First-principles data

WC [P-6m2], W lattice sites left vacant at random, 11.8 per 100 lattice sites, or 24% of the W sites, atoms at rest, averaged over directions by r2SCAN + Kubo-Greenwood on PBEsol geometries (remark: not checked against measurements; some light atoms bonded to each other; not fully relaxed) → electrical resistivity in the T → 0 limit 291 micro-ohm cm, residual resistivity per unit defect concentration 25 μΩ cm per % of sites
RhSi [Pnma], randomly distributed Si_Rh substitutional defects, 6.0 per 100 lattice sites, or 12% of the Rh sites, atoms at rest, averaged over directions by LDA + Kubo-Greenwood on PBEsol geometries (remark: not checked against measurements; the host has few or slow carriers, so it may be off severalfold; a cell changed shape, which a film might not allow) → electrical resistivity in the T → 0 limit 226 micro-ohm cm, residual resistivity per unit defect concentration 38 μΩ cm per % of sites
W [Im-3m], randomly placed interstitial H atoms, 6.0 per 100 lattice sites, atoms at rest, averaged over directions by PBEsol + Kubo-Greenwood (remark: not checked against measurements; the extrapolation to zero broadening is over 20% unsure) → electrical resistivity in the T → 0 limit 4.3 micro-ohm cm, residual resistivity per unit defect concentration 0.72 μΩ cm per % of sites
NbSi2 [P6222], Si lattice sites left vacant at random, 3.2 per 100 lattice sites, or 5% of the Si sites, atoms at rest, averaged over directions by r2SCAN + Kubo-Greenwood on PBEsol geometries (remark: not checked against measurements) → electrical resistivity in the T → 0 limit 129 micro-ohm cm, residual resistivity per unit defect concentration 41 μΩ cm per % of sites
CuAl2 [I4/mcm], randomly located nitrogen interstitial defects (N_i), 2.9 per 100 lattice sites, atoms at rest, averaged over directions by PBEsol + Kubo-Greenwood (remark: not checked against measurements) → electrical resistivity in the T → 0 limit 26.3 micro-ohm cm, residual resistivity per unit defect concentration 9.2 μΩ cm per % of sites
Ti5Si3 [P63/mcm], site-exchange disorder, long-range order parameter 0.76, where 1 is ordered and 0 random, atoms at rest, averaged over directions by r2SCAN + Kubo-Greenwood on PBEsol geometries (remark: not checked against measurements; the host has few or slow carriers, so it may be off severalfold) → electrical resistivity in the T → 0 limit 203 micro-ohm cm
Ta2N [P-3m1], randomly placed O atoms on N sites, 6.1 per 100 lattice sites, or 18% of the N sites, atoms at rest, averaged over directions by LDA + Kubo-Greenwood on PBEsol geometries (remark: not checked against measurements; the extrapolation to zero broadening is over 20% unsure; a cell changed shape, which a film might not allow) → electrical resistivity in the T → 0 limit 13.5 micro-ohm cm, residual resistivity per unit defect concentration 2.2 μΩ cm per % of sites
ZrSi2 [Cmcm], randomly located oxygen interstitial defects (O_i), 11.8 per 100 lattice sites, atoms at rest, averaged over directions by LDA + Kubo-Greenwood on PBEsol geometries (remark: not checked against measurements) → electrical resistivity in the T → 0 limit 162 micro-ohm cm, residual resistivity per unit defect concentration 14 μΩ cm per % of sites
amorphous PtSi, melt-quenched, atoms at rest by r2SCAN + Kubo-Greenwood on PBEsol geometries (remark: this method missed its lab check on glasses; a learned potential made the glass) → resistivity at 0 K 213 micro-ohm cm
Mo [Im-3m], randomly located boron interstitial defects (B_i), 3.0 per 100 lattice sites, atoms at rest, averaged over directions by PBEsol + Kubo-Greenwood (remark: not checked against measurements) → electrical resistivity in the T → 0 limit 16.3 micro-ohm cm, residual resistivity per unit defect concentration 5.4 μΩ cm per % of sites
amorphous-phase Rh65N35, melt-quenched, atoms at rest by PBEsol + Kubo-Greenwood (remark: the same calculation in r2SCAN missed its lab check on glasses; some light atoms bonded to each other; partly a metal with trapped N2 molecules; not fully relaxed; a learned potential made the glass) → resistivity at 0 K 156 micro-ohm cm
IrAl [Pm-3m], Al lattice sites left vacant at random, 11.8 per 100 lattice sites, or 24% of the Al sites, atoms at rest, averaged over directions by LDA + Kubo-Greenwood on PBEsol geometries (remark: not checked against measurements; spin-orbit coupling, which is left out, would probably raise it) → electrical resistivity in the T → 0 limit 40.5 micro-ohm cm, residual resistivity per unit defect concentration 3.4 μΩ cm per % of sites
NiSi [Pnma], randomly placed B atoms on Si sites, 6.2 per 100 lattice sites, or 12% of the Si sites, atoms at rest, averaged over directions by PBEsol + Kubo-Greenwood (remark: not checked against measurements; the extrapolation to zero broadening is over 20% unsure; a cell changed shape, which a film might not allow) → electrical resistivity in the T → 0 limit 19.3 micro-ohm cm, residual resistivity per unit defect concentration 3.1 μΩ cm per % of sites
Al3Lu [Pm-3m], site-exchange disorder, long-range order parameter 0.00, where 1 is ordered and 0 random, atoms at rest, averaged over directions by PBEsol + Kubo-Greenwood (remark: not checked against measurements; the lattice partly rebuilt itself on relaxing; a cell changed shape, which a film might not allow) → electrical resistivity in the T → 0 limit 102 micro-ohm cm
Ru [P63/mmc], randomly located oxygen interstitial defects (O_i), 3.1 per 100 lattice sites, atoms at rest, averaged over directions by r2SCAN + Kubo-Greenwood on PBEsol geometries (remark: not checked against measurements) → electrical resistivity in the T → 0 limit 18.6 micro-ohm cm, residual resistivity per unit defect concentration 6.0 μΩ cm per % of sites
Ti [P63/mmc], randomly located nitrogen interstitial defects (N_i), 12.0 per 100 lattice sites, atoms at rest, averaged over directions by r2SCAN + Kubo-Greenwood on PBEsol geometries (remark: not checked against measurements) → electrical resistivity in the T → 0 limit 113 micro-ohm cm, residual resistivity per unit defect concentration 9.4 μΩ cm per % of sites
Rh [Fm-3m], randomly placed interstitial H atoms, 12.0 per 100 lattice sites, atoms at rest, averaged over directions by PBEsol + Kubo-Greenwood (remark: not checked against measurements; the extrapolation to zero broadening is over 20% unsure; may be somewhat high, as the method gives the perfect crystal a resistivity too) → electrical resistivity in the T → 0 limit 2.2 micro-ohm cm, residual resistivity per unit defect concentration 0.18 μΩ cm per % of sites
HfN [Fm-3m], randomly distributed O_N substitutional defects, 2.9 per 100 lattice sites, or 6% of the N sites, atoms at rest, averaged over directions by LDA + Kubo-Greenwood on PBEsol geometries (remark: not checked against measurements; the extrapolation to zero broadening is over 20% unsure) → electrical resistivity in the T → 0 limit 8.4 micro-ohm cm, residual resistivity per unit defect concentration 2.9 μΩ cm per % of sites
NiSi2 [Fm-3m], randomly distributed B_Si substitutional defects, 12.1 per 100 lattice sites, or 18% of the Si sites, atoms at rest, averaged over directions by r2SCAN + Kubo-Greenwood on PBEsol geometries (remark: not checked against measurements; over 15% unsure, as the sampled cells differ; the extrapolation to zero broadening is over 20% unsure) → electrical resistivity in the T → 0 limit 43.0 micro-ohm cm, residual resistivity per unit defect concentration 3.6 μΩ cm per % of sites
MoSi2 [I4/mmm], site-exchange disorder, long-range order parameter 0.50, where 1 is ordered and 0 random, atoms at rest, averaged over directions by r2SCAN + Kubo-Greenwood on PBEsol geometries (remark: not checked against measurements; the true value may be far higher, owing to localization; the host has few or slow carriers, so it may be off severalfold; run without spin, though such a defect may be magnetic; the lattice partly rebuilt itself on relaxing; a cell changed shape, which a film might not allow) → electrical resistivity in the T → 0 limit 309 micro-ohm cm
Al [Fm-3m], randomly located boron interstitial defects (B_i), 2.9 per 100 lattice sites, atoms at rest, averaged over directions by PBEsol + Kubo-Greenwood (remark: not checked against measurements) → electrical resistivity in the T → 0 limit 7.0 micro-ohm cm, residual resistivity per unit defect concentration 2.4 μΩ cm per % of sites
Al3Nb [I4/mmm], randomly located oxygen interstitial defects (O_i), D022 structure, 3.1 per 100 lattice sites, atoms at rest, averaged over directions by r2SCAN + Kubo-Greenwood on PBEsol geometries (remark: not checked against measurements; the extrapolation to zero broadening is over 20% unsure; the cells have too few levels near the Fermi level for a sure extrapolation; the host has few or slow carriers, so it may be off severalfold) → electrical resistivity in the T → 0 limit 265 micro-ohm cm, residual resistivity per unit defect concentration 85 μΩ cm per % of sites
Al2Y [Fd-3m], site-exchange disorder, long-range order parameter 0.01, where 1 is ordered and 0 random, atoms at rest, averaged over directions by LDA + Kubo-Greenwood on PBEsol geometries (remark: not checked against measurements; the lattice partly rebuilt itself on relaxing; a cell changed shape, which a film might not allow) → electrical resistivity in the T → 0 limit 152 micro-ohm cm
amorphous-phase Cu80O20, melt-quenched, atoms at rest by r2SCAN + Kubo-Greenwood on PBEsol geometries (remark: this method missed its lab check on glasses; a learned potential made the glass) → resistivity at 0 K 279 micro-ohm cm